Task: estimate the ωB97M-V/SMD//B3LYP-D4 result for the aqueous cleavage of the Ge-Ge bond of GeH2(GeH3)-GeH3 (a cluster model of germanium) by F⁻ (3 further explicit waters, etchant at 1 mol/L, direct path with no adduct) (remark: this method missed its lab check; the change with temperature is unreliable; ωB97M-V's barriers for Ge and SiGe are far above those from measured etch rates).
Answer: Δ‡G at 80 °C (greatest increase from the reactants or any preceding local minimum) 168.9 kJ mol⁻¹ and log10 of the Eyring rate constant per bond (s⁻¹) at 80 °C and 1 M etchant -12.1

Task: estimate the ωB97M-V/SMD//B3LYP-D4 result for the wet-etch step in which aqueous HF2⁻ and NH4⁺ together break the W-O bond of the WO3 model WO2(OH)-OWO2OH (1 M pre-complexed etchant, +3 explicit H2O, new metal-ligand bond forms first) (remark: this method missed its lab check; the change with temperature is unreliable; the metal has fewer neighbors than in many solids, so may react far more easily than its film; the metal may hold too few waters; ωB97M-V's barriers on metals are below measured ones; forms with a further bridge, which can be much lower, were left out).
Answer: Δ‡G at 80 °C (greatest increase from the reactants or any preceding local minimum) 49.5 kJ mol⁻¹ and log10 of the Eyring rate constant per bond (s⁻¹) at 80 °C and 1 M preassociated etchant 5.5

Task: estimate the ωB97M-V/SMD//B3LYP-D4 result for the aqueous cleavage of the Si-O bond of Si(OCH3)2(CH2OC(O)(C(CH3)(=CH2)))-OCH3 by acid hydrolysis with H3O⁺ (3 further explicit waters, etchant at 1 mol/L, associative path) (remark: this method missed its lab check; the change with temperature is unreliable; probably too high, as the hydronium must stay beside the bond).
Answer: Δ‡G at 80 °C (greatest increase from the reactants or any preceding local minimum) 74.4 kJ mol⁻¹, log10 of the Eyring rate constant per bond (s⁻¹) at 80 °C and 1 M etchant 1.9, Δ‡G at 160 °C (greatest increase from the reactants or any preceding local minimum) 90.8 kJ mol⁻¹ and log10 of the Eyring rate constant per bond (s⁻¹) at 160 °C and 1 M etchant 2.0

Q: What does ωB97M-V/SMD//B3LYP-D4 give for the aqueous cleavage of the Ge-Ge bond of Ge(GeH3)F2-GeH3 (a cluster model of germanium) by HF2⁻ (3 further explicit waters, etchant at 1 mol/L, associative path) (remark: this method missed its lab check; the change with temperature is unreliable; the vibrations don't confirm a saddle; B3LYP-D4 and ωB97M-V disagree, so the saddle may be misplaced; ωB97M-V's barriers for Ge and SiGe are far above those from measured etch rates)?
A: The Δ‡G at 80 °C (greatest increase from the reactants or any preceding local minimum) is 137.7 kJ mol⁻¹ and the log10 of the Eyring rate constant per bond (s⁻¹) at 80 °C and 1 M etchant is -7.5.

Q: What does ωB97M-V/SMD//B3LYP-D4 give for the aqueous cleavage of the Si-N bond of Si(OSiH3)3-NHSiH3 (a cluster model of silicon oxynitride) by HF with H3O⁺ (3 further explicit waters, etchant at 1 mol/L, its parts already together, associative path) (remark: this method missed its lab check; the change with temperature is unreliable; ωB97M-V's Si-N barriers are far below those from measured etch rates)?
A: The Δ‡G at 80 °C (greatest increase from the reactants or any preceding local minimum) is 45.5 kJ mol⁻¹ and the log10 of the Eyring rate constant per bond (s⁻¹) at 80 °C and 1 M preassociated etchant is 6.1.

Task: estimate the ωB97M-V/SMD//B3LYP-D4 result for the aqueous cleavage of the Si-Si bond of Si(OH)-Si under the dimer of a nine-atom cage cut from Si(100) and capped with H (a cluster model of silicon) by water (neat H₂O, direct path not via an adduct, 3 added explicit H₂O) (remark: this method missed its lab check; the change with temperature is unreliable).
Answer: Δ‡G at 80 °C (greatest increase from the reactants or any preceding local minimum) 100.4 kJ mol⁻¹, decadic logarithm of the Eyring–Polanyi rate per bond in s⁻¹ at 80 °C in neat water -2.0, Δ‡G at 160 °C (greatest increase from the reactants or any preceding local minimum) 114.7 kJ mol⁻¹ and decadic logarithm of the Eyring–Polanyi rate per bond in s⁻¹ at 160 °C in neat water -0.9

Task: estimate the ωB97M-V/SMD//B3LYP-D4 result for aqueous-phase scission of the germanium–tellurium bond in GeH2(OH)-TeGeH3 (a molecular model for GeTe) by H3PO4 (3 more waters included explicitly, 1 mol dm⁻³ etchant, proceeds directly with no adduct) (remark: this method missed its lab check; the change with temperature is unreliable; the vibrations don't confirm a saddle).
Answer: Δ‡G at 80 °C (greatest increase from the reactants or any preceding local minimum) 86.1 kJ mol⁻¹, log10 of the Eyring rate constant per bond (s⁻¹) at 80 °C and 1 M etchant 0.1, Δ‡G at 160 °C (greatest increase from the reactants or any preceding local minimum) 104.5 kJ mol⁻¹ and log10 of the Eyring rate constant per bond (s⁻¹) at 160 °C and 1 M etchant 0.4

Task: estimate the ωB97M-V/SMD//B3LYP-D4 result for the aqueous cleavage of the Ge-H bond of GeH(GeH3)2-H (a cluster model of germanium) by OH⁻ with N(CH3)4⁺ (explicit solvation by 3 extra waters, 1 molar etchant in preassociated form, direct channel, not via an adduct) (remark: this method missed its lab check; the change with temperature is unreliable; rough, as its top isn't a saddle; ωB97M-V's barriers for Ge and SiGe are far above those from measured etch rates).
Answer: Δ‡G at 80 °C (greatest increase from the reactants or any preceding local minimum) 119.4 kJ mol⁻¹ and log10 of the Eyring rate constant per bond (s⁻¹) at 80 °C and 1 M preassociated etchant -4.8

Task: estimate the ωB97M-V/SMD//B3LYP-D4 result for aqueous-phase scission of the germanium–oxygen bond in Ge(OGeH3)(OH)2-OGeH3 (a molecular model for GeO2) by HF (3 additional explicit water molecules, 1 M etchant, associative mechanism) (remark: this method missed its lab check; the change with temperature is unreliable).
Answer: Δ‡G at 80 °C (greatest increase from the reactants or any preceding local minimum) 53.9 kJ mol⁻¹ and log10 of the Eyring rate constant per bond (s⁻¹) at 80 °C and 1 M etchant 4.9

Task: estimate the ωB97M-V/SMD//B3LYP-D4 result for the Si–H bond-breaking reaction of SiGe with HF in aqueous media (cluster model: Si(GeH3)F2–H) (3 additional explicit water molecules, 1 M etchant, associative mechanism) (remark: this method missed its lab check; the change with temperature is unreliable).
Answer: Δ‡G at 80 °C (greatest increase from the reactants or any preceding local minimum) 64.8 kJ mol⁻¹ and log10 of the Eyring rate constant per bond (s⁻¹) at 80 °C and 1 M etchant 3.3

Task: estimate the ωB97M-V/SMD//B3LYP-D4 result for aqueous acid attack by H3O⁺ on cluster-modeled SiO2 (Si(OH)3-OSiH3) with hydrolytic Si-O bond rupture (2 additional explicit water molecules, 1 M etchant, associative mechanism) (remark: this method missed its lab check; the change with temperature is unreliable; probably too high, as the hydronium must stay beside the bond).
Answer: Δ‡G at 80 °C (greatest increase from the reactants or any preceding local minimum) 89.5 kJ mol⁻¹, log10 of the Eyring rate constant per bond (s⁻¹) at 80 °C and 1 M etchant -0.4, Δ‡G at 160 °C (greatest increase from the reactants or any preceding local minimum) 103.6 kJ mol⁻¹ and log10 of the Eyring rate constant per bond (s⁻¹) at 160 °C and 1 M etchant 0.5

Q: What does ωB97M-V/SMD//B3LYP-D4 give for H2PO4⁻-induced splitting of Al(OH)2(H2O)-OAl(OH)2(H2O) (Al2O3 model cluster) at its Al–O bond under aqueous conditions (3 extra explicit H2O, [etchant] = 1 M, incoming ligand coordinates to the metal first) (remark: this method missed its lab check; the change with temperature is unreliable; the metal has fewer neighbors than in many solids, so may react far more easily than its film; the metal may hold too few waters; ωB97M-V's barriers on metals are below measured ones; forms with a further bridge, which can be much lower, were left out)?
A: The Δ‡G at 80 °C (greatest increase from the reactants or any preceding local minimum) is 39.9 kJ mol⁻¹, the log10 of the Eyring rate constant per bond (s⁻¹) at 80 °C and 1 M etchant is 7.0, the Δ‡G at 160 °C (greatest increase from the reactants or any preceding local minimum) is 41.1 kJ mol⁻¹ and the log10 of the Eyring rate constant per bond (s⁻¹) at 160 °C and 1 M etchant is 8.0.